formula	symmetry	functional	result
monoclinic Y2S2Se	C2	SOGGA11	ΔE relative to the Immm configuration 17.34 meV atom⁻¹
Ca2IrPdZn	Imm2	PBEsol	V/N 20 Å³/atom